Simulation summary

Formula	Symmetry	Functional	Enthalpy of mixing ΔH_mix from the C2/m end members KAg3Se2 and TlAg3Se2 [meV/atom]
KTlAg6Se4	Cm, monoclinic	LAK	-0.263